hybrid DFT (HSE06) gives a $\mathrm{Be_{In}}$ center in cubic indium oxide (charge +1, spin 1, on the In site with 6 O at a mean 2.19 Å, about C1 symmetry, nucleus: O with 4 In at 2.16 to 2.29 Å, 2.62 Å from the atom with the most spin) (remark: a lower, rearranged state exists) an isotropic ¹⁷O hyperfine coupling a of -8.03 MHz, an axial ¹⁷O hyperfine coupling b (A∥ = a + 2b) of -8.53 MHz, a quadrupole coupling eQVzz/h of ¹⁷O of -1.26 MHz, a field-gradient asymmetry η of 0.28, a net spin on the atom (in its Voronoi cell) of 0.096 electrons and a net s spin on the atom (in its PAW sphere) of 0.003 electrons.

DFT (r2SCAN) gives a $\mathrm{C_{i}}$ center in boron nitride [F$\bar{4}$3m] (charge -1, 1 unpaired electron) an on-site force constant of C (softest direction) of 14.6 eV/Å², an on-site force constant of C (intermediate direction) of 63.6 eV/Å² and an on-site force constant of C (stiffest direction) of 79.9 eV/Å².

r2SCAN+rVV10 gives a single adatom of Pd at a step of type A (square microfacet) on Al(111) (remark: this method missed its lab check on metal adatoms; the adatom is metastable, as it's lower once it enters or rearranges the surface) an adsorption energy at the step's foot, from the free atom (negative if bound) of -5.600 eV.

hybrid DFT (HSE06) predicts that interstitial Mn in diamond-cubic Ge [Fd-3m] (at the measured lattice, charge +2, spin 5/2, about Td symmetry, nucleus: Ge with 4 Ge at 2.45 to 2.53 Å and 1 Mn at 2.88 Å, 2.88 Å from the atom with the most spin, mean of 6 alike) (remark: the isotropic part lacks core polarization) has a principal ⁷³Ge hyperfine value (smallest in size) of -1.87 MHz, a principal ⁷³Ge hyperfine value (middle in size) of -2.00 MHz and a principal ⁷³Ge hyperfine value (largest in size) of -3.24 MHz.

LAK on r2SCAN geometries predicts that a Ga atom (bonded to 4 O; 3.49 Å from the defect) at an O vacancy (charge 0; the missing O was bonded to 2 Ga and 2 Zn; nearest metals Zn at 1.5 Å, Ga at 1.5 Å, Zn at 2.3 Å, Ga at 2.3 Å and Ga at 3.5 Å) in amorphous 1:3:2 indium-gallium-zinc oxide (remark: such values missed their lab check; a learned potential made the glass) has a quadrupole coupling C_Q of ⁷¹Ga of -20.1 MHz.

ωB97M-V//ωB97X-D3(BJ) predicts that the gas-phase dissociative electron attachment e⁻ + SeH(NHtBu) → Se(NHtBu)⁻ + H (remark: not checked against measurements) has a thermochemical threshold energy at 0 K of 1.35 eV.

PBEsol on r2SCAN geometries predicts that Ga migration by the vacancy mechanism in Ti5Si3 [P63/mcm] (on Ti's site, paired with a vacancy of Ti, rich limits set by the pure elements or spontaneous vacancies, ignoring other compounds) (remark: the same calculation in r2SCAN missed its lab check; an upper bound; diffusion in real samples may be far faster) has an activation energy of diffusion with equilibrium vacancies (Ti-rich) of 5.23 eV and an activation energy of diffusion with equilibrium vacancies (Si-rich) of 3.89 eV.

RPBE on r2SCAN+rVV10 geometries gives a short-circuited VN(111)/HfO$_{2}$(001)/VN(111) capacitor with a polar Pca2_1 film and N-terminated electrodes (8 cation planes thick, rock-salt VN strained to fit the film, abrupt single-domain model, polarization counted from cubic fluorite) (remark: the same calculation in HSE06 missed its lab check; an electrode reconstructed) a hole barrier (interface that the polarization points toward) of 0.51 eV.

optB88-vdW//rev-vdW-DF2 gives Ir(C2H4)2Cp adsorbed on Ir(111) precovered with 5.6 NH per nm² (1.61 nm² cell) (remark: the same calculation in rev-vdW-DF2 missed its lab check on clean surfaces; the search may have missed a lower arrangement of the layer) a formation energy (against Ir(C2H4)2Cp(g)) of -1.09 eV.

r2SCAN molecular dynamics predicts that the recoil ejection of SiO from the surface of Si0.5Ge0.5(100)-(2×1), with one H on each dimer atom, then modified (added O: 6.5 per nm²) (kick along the outward normal to the group SiO as a whole with ligands that it shared with its neighbours, which has 1 Si-Ge, 2 Si-O and 1 O-Si bonds to the surface and whose Si lies 2.45 Å below the highest atom, 1.22 nm² cell at 0 K, one trajectory after a recoil of 17.73 eV) has a gain in potential energy (at 6.22 fs) of 2.66 eV, a gain in potential energy (at 13.17 fs) of 6.41 eV, a gain in potential energy (at 21.6 fs) of 9.15 eV, a gain in potential energy (at 32.1 fs) of 10.97 eV, a gain in potential energy (at 44.1 fs) of 11.90 eV and a gain in potential energy (at 61.56 fs) of 12.03 eV.

r2SCAN with semicore states gives an O atom (bonded to 2 Ga and 1 Zn at 1.82 to 2.02 Å) in amorphous 1:4:1 indium-gallium-zinc oxide (defect-free, quenched sample 7) (remark: such values missed their lab check; a learned potential made the glass) a quadrupole coupling C_Q of ¹⁷O of 6.29 MHz.

r2SCAN+rVV10 predicts that the reaction H(g) + F* → HF(g) (abstraction by a radical) at a surface Si atom on otherwise H-covered 4H-SiC(11-20) (a neighbouring C bears H, 1.07 nm² cell) has a zero-point correction to the activation barrier (from the adsorbed state) of 0.00 eV, a zero-point correction to the transition-state energy (relative to the separated reactants) of 0.02 eV, a zero-point correction to the adsorption energy before reaction of 0.02 eV and a zero-point correction to the reaction energy (from the separated reactants to the separated products) of 0.16 eV.